Computed values

Calculations on Ba_K in monoclinic CsKO2 (C2/c) (1/8 substitution) with HSE (remark: doubtful) yield a net spin moment of the cell of 0.000 μB and a largest spin moment on one atom of 0.000 μB. Calculations on Gd_Sr in layered perovskite strontium orthotitanate (1/10 substitution) with GGA-PBEsol (remark: doubtful) yield a net spin moment of the cell of 6.875 μB and a largest spin moment on one atom of 6.841 μB. With GGA-PBEsol, we obtain for P_O (site 2 of 2) in orthorhombic SrZrO3 (strontium zirconate) (Pnma) (with 4.17% phosphorus) a net spin moment of the cell of 1 μB and a largest spin moment on one atom of 0.442 μB. With r²SCAN, we obtain for As_Se in hexagonal FrScSe2 (P63/mmc) (1/16 substitution) a net spin moment of the cell of 1 μB and a largest spin moment on one atom of 0.420 μB. With r²SCAN, we obtain for Co_Si (site 3 of 4) in tetragonal GeSi3 (P-4m2) (1/24 substitution) a net spin moment of the cell of 1 μB and a largest spin moment on one atom of 0.991 μB. With optB88-vdW, we obtain for Zn_Bi (site 3 of 4) in triclinic Bi4Ta2O11 (P-1) (1/8 substitution) a net spin moment of the cell of 1 μB and a largest spin moment on one atom of 0.150 μB. With HSE, we obtain for Se_C (site 1 of 7) in 21R-silicon carbide (with 14.3% selenium) (remark: doubtful) a net spin moment of the cell of 0.125 μB and a largest spin moment on one atom of 0.056 μB. With r2SCAN+D3(BJ)-ATM, we obtain for Ge substituting for As (5-fold site) in As2S3 (Pnma) (6.25% Ge) a net spin moment of the cell of 1 μB and a largest spin moment on one atom of 0.186 μB. Calculations on Fe_Ga (4-fold site) in monoclinic Ga2Al4N3P3 (Cm) (1/4 substitution) with vdW-DF2 yield a net spin moment of the cell of 2.999 μB and a largest spin moment on one atom of 2.646 μB. Calculations on Ni_Cu in hexagonal LaCuO2 (P63/mmc) (1/8 substitution) with MS1 yield a net spin moment of the cell of 1 μB and a largest spin moment on one atom of 0.840 μB. Calculations on La substituting for Pu in PuAl2 (Fd-3m) (1 in 16) with GGA-PBEsol (remark: doubtful: the moment doesn't fit the electron count, so bands are partly filled on this k-mesh) yield a net spin moment of the cell of 5.193 μB and a largest spin moment on one atom of 4.914 μB. Calculations on a substitutional Re impurity at the Sn site in stannic sulfide (SnS$_{2}$) (I4$_{1}$/amd) (sublattice concentration 1/8) with N12 (remark: doubtful: the moment doesn't fit the electron count, so bands are partly filled on this k-mesh) yield a net spin moment of the cell of 2.333 μB and a largest spin moment on one atom of 1.298 μB. Calculations on Gd_Bi in tetragonal zircon bismuth vanadate (1/6 substitution) with GGA-PBEsol yield a net spin moment of the cell of 7 μB and a largest spin moment on one atom of 6.825 μB. Calculations on Si_Sb in orthorhombic Cs4Au2AsSb (Amm2) (1/4 substitution) with GGA-PBEsol yield a net spin moment of the cell of 1 μB and a largest spin moment on one atom of 0.187 μB. Calculations on manganese-site vanadium in ilmenite CoMnO3 (1/8 substitution) with r2SCAN+rVV10 yield a net spin moment of the cell of 2 μB and a largest spin moment on one atom of 2.619 μB. Calculations on Mn_Mg in tetragonal MgZr6Al (P4/mmm) (1/4 substitution) with r²SCAN (remark: doubtful) yield a net spin moment of the cell of 3.789 μB. Calculations on a neutral Pd vacancy (site 3 of 4) in FePd9Sn2 (P4/mmm) (24-atom cell) with HSE yield a net spin moment of the cell of 9.229 μB and a largest spin moment on one atom of 3.895 μB. Calculations on Nb_In in hexagonal Ni3In (1/6 substitution) with HSE03 (remark: doubtful) yield a net spin moment of the cell of 8.02 μB. With GAM, we obtain for Ga_Zn in monoclinic Zn2Si3O8 (C2/m) (1/6 substitution) a net spin moment of the cell of 0.926 μB and a largest spin moment on one atom of 0.299 μB. With r²SCAN, we obtain for Cr substituting for Ga in rock-salt GaN (Fm-3m) (1 in 27) a net spin moment of the cell of 3 μB and a largest spin moment on one atom of 2.651 μB. With LDA+U, we obtain for F_Cl (2-fold site) in monoclinic K2PuCl6 (C2/m) (1/24 substitution) a net spin moment of the cell of 16 μB and a largest spin moment on one atom of 3.999 μB. With GGA-PBEsol, we obtain for Ag substituting for Mo (site 1 of 2) in β′-MoO3 (P21/c) (1 in 8) a net spin moment of the cell of 1 μB and a largest spin moment on one atom of 0.425 μB. With HSE, we obtain for Zn_Na in trigonal KNaOsCl6 (P312) (1/6 substitution) a net spin moment of the cell of 11 μB and a largest spin moment on one atom of 1.409 μB. With GGA-PBEsol, we obtain for a neutral Pb-on-S antisite (site 1 of 5) in Pb8S5Se3 (Pm) (32-atom cell) (remark: doubtful: the moment doesn't fit the electron count, so bands are partly filled on this k-mesh) a net spin moment of the cell of 1.753 μB and a largest spin moment on one atom of 0.367 μB. With r²SCAN, we obtain for neutral H_i in trigonal CsScHgF6 (P312) (supercell of 27 atoms) a net spin moment of the cell of 1 μB and a largest spin moment on one atom of 0.310 μB. With r2SCAN+D3(BJ), we obtain for a neutral vanadium-on-hafnium antisite defect (site 1 of 3) in trigonal VHf3TaS10 (P3m1) (supercell of 45 atoms) (remark: doubtful) a net spin moment of the cell of 5.145 μB. Calculations on Bi substituting for Te (10-fold site) in La2STe2 (Cmc21) (1 in 12) with r²SCAN yield a net spin moment of the cell of 1 μB and a largest spin moment on one atom of 0.437 μB. With r²SCAN, we obtain for Mg_Ni in ilmenite-type nickel titanate (1/8 substitution) (remark: not the ground state) a net spin moment of the cell of 14 μB and a largest spin moment on one atom of 1.657 μB. With MGGAC, we obtain for Br_S (site 2 of 3) in triclinic AlPS3Se (P1) (1/18 substitution) a net spin moment of the cell of 1.013 μB and a largest spin moment on one atom of 0.274 μB. With TM, we obtain for rhenium replacing tin in α-tin monosulfide (1 in every 16 substituted) a net spin moment of the cell of 1 μB and a largest spin moment on one atom of 0.814 μB. Calculations on a neutral H vacancy (1-fold site) in BaMg2FeH8 (P-3m1) (36-atom cell) with r²SCAN yield a net spin moment of the cell of 1 μB and a largest spin moment on one atom of 0.422 μB. Calculations on neutral V_P (site 1 of 2) in triclinic P2S7 (P-1) (supercell of 36 atoms) with TM yield a net spin moment of the cell of 1.004 μB and a largest spin moment on one atom of 0.323 μB.